First-principles data

double perovskite CoFeLa2O6 (R-3, no. 148) by DFT (r2SCAN) → average volume per atom 11.5 Å³ per atom
RhCo3TiMg3 (I212121, no. 24) by MACE-MPA-0 (machine-learned potential) → average volume per atom 14.0 Å³ per atom